formula & system & method & remark & d_avg of the bonds involved in the stretching mode [Å] \\
\hline
Ru(0001) with no preadsorbed species & band of the C-O stretch of CO bonded to Ru (one mode per cell) at the reacting site after the step Ni(CO)4 → Ni(CO)3* + CO*, lateral cell size 1.0 nm² & rev-vdW-DF2 & the product may have lower forms & 1.160 \\